Computed values

Compound, Space group, System, Method, Remark, Result
GdTeSe₂O, No. 129, under +3.6% shear between [100] and [001], r2SCAN meta-GGA, -, DOS within ~0.2 eV of E_F 0.129 states/eV per atom; spin polarisation of the electronic states near the Fermi level 0.46 %; maximum spin magnetic moment on a single atom 6.928 Bohr magnetons; strain energy 1.731 meV atom⁻¹; shearing stress 0.673 GPa
Cd₄SSe₂Te, No. 160, (101̄0)-plane biaxial strain: -1%, DFT-LDA, -, strain energy 1.291 meV atom⁻¹; mean in-plane stress σ_∥ (positive = tensile) -0.744 GPa
SnGeO4, P-421m, -, RPA@r2SCAN, -, E_f -1.9 eV/atom
MgSbSe₂I, No. 12, uniaxial [100] strain of -0.8%, r2SCAN meta-GGA, without LO-TO splitting, ω_max(Γ) 260 cm^-1
AgCuHfSe3, Cmcm, -, HSE03, -, calculated minimum vertical band gap 0.823 eV
Nb2Zn, I4/mcm, -, DFT (PBEsol), -, "ρλ perpendicular to the c-axis 14.76 10⁻¹⁶ Ω m²; bulk resistivity × MFP, c direction 8.266 10⁻¹⁶ Ω m²; ν_VRH 0.284; aggregate compressional wave velocity V_P 5.886 km/s; transverse elastic wave velocity in the polycrystal 3.234 km/s; θ_D from elastic constants 423.0 K"
Ti2W, Cmcm, -, r2SCAN meta-GGA, -, volume per atom 16 Å^3/atom
LaY₂Cu intermetallic, No. 99, -, WC, -, DOS within ~0.2 eV of E_F 1.449 states/eV per atom
Cd₂MnS₃ (cadmium manganese sulfide), No. 186, same cell size and shape as Cd₂ZnS₃, vdW-DF-cx, -, net spin moment 0.8 Bohr magnetons per atom
PtB (platinum boride), No. 129, -, HSE06 hybrid DFT, -, calculated bandgap energy 0.0 eV
Ni₆BiSb (nickel bismuth antimonide), No. 65, -, vdW-DF3-opt2, -, volume per atom 13 Å^3/atom
Ti₆WMoC₄ (titanium tungsten molybdenum carbide), No. 160, -, DFT-LDA, -, E_f -0.6 eV/atom
In₅PAs₂Sb₂, No. 44, -, PET-OMat-S (machine-learned potential), -, E_f -0.2 eV/atom
CdAgPO₄, No. 82, -, DFT (PBEsol), without LO-TO splitting, ω_max(Γ) 981 cm^-1
Ti3ZrC2As2, P3m1, -, DFT (PBEsol), without LO-TO splitting, ω_max(Γ) 585 cm^-1
Ce₃GaN (cerium gallium nitride), No. 221, -, DFT (PBEsol), -, minimum optical phonon frequency ω_min at the Γ point (imaginary modes negative) 82.77 cm^-1